We ran r²SCAN on HSE06 geometries on a Ca_Al-Cl_O pair in α-aluminum(III) oxide (charge +1, spin 1/2, about C1 symmetry, nucleus: O with 4 Al at 1.87 to 2.22 Å and 1 O at 2.09 Å, with the most spin) and found that its nuclear quadrupole coupling constant of ¹⁷O is -7.73 MHz and its spin-up minus spin-down electron count in the atom's Voronoi cell is 0.478 electrons.
We ran r²SCAN on HSE06 geometries on an Al_Hf-S_O pair in m-hafnium(IV) oxide (charge 0, spin 1/2, on the O site with 3 Hf at a mean 2.08 Å, about C1 symmetry, nucleus: O with 3 Hf at 2.05 to 2.14 Å, 2.67 Å from the atom with the most spin) (remark: this charge is never the stable one) and found that its nuclear quadrupole coupling constant of ¹⁷O is 2.00 MHz and its spin-up minus spin-down electron count in the atom's Voronoi cell is 0.052 electrons.
We ran r²SCAN on HSE06 geometries on N on O's site next to Si on Hf's site in HfZrO4 in Pc (polar orthorhombic phase, Hf and Zr in alternate (001) planes, charge 0, spin 1/2, on the O site with 2 Hf and 1 Zr at a mean 2.11 Å, about C1 symmetry, nucleus: O with 1 Si at 1.72 Å, 1 Hf at 2.18 Å and 1 Zr at 2.52 Å, 2.4 Å from the atom with the most spin) (remark: this charge is never the stable one) and found that its nuclear quadrupole coupling constant of ¹⁷O is -3.69 MHz and its spin-up minus spin-down electron count in the atom's Voronoi cell is 0.081 electrons.
When Zr on Si's site next to interstitial K in alpha-quartz SiO2 in P3221 (charge 0, spin 1/2, about C1 symmetry, nucleus: O with 1 Si at 1.58 Å, 1 Zr at 2.03 Å and 1 K at 2.65 Å, 2.03 Å from the atom with the most spin) is calculated with r²SCAN on HSE06 geometries (remark: this charge is never the stable one), the nuclear quadrupole coupling constant of ¹⁷O is -2.68 MHz and the spin-up minus spin-down electron count in the atom's Voronoi cell is 0.054 electrons.